First-principles data

At the ωB97M-V//ωB97X-D3(BJ) level, the exchange reaction In(CH₃)₃(g) + SiF₄(g) → In(CH₃)₂F(g) + SiF₃CH₃(g) (remark: not checked against measurements) shows a H(products) − H(reactants) at 298 K of 8.9 kJ/mol, a free enthalpy of reaction Δ_rG at 100 °C and 1 bar of 6.5 kJ/mol, a free enthalpy of reaction Δ_rG at 200 °C and 1 bar of 5.5 kJ/mol, a free enthalpy of reaction Δ_rG at 300 °C and 1 bar of 4.5 kJ/mol and a free enthalpy of reaction Δ_rG at 400 °C and 1 bar of 3.4 kJ/mol.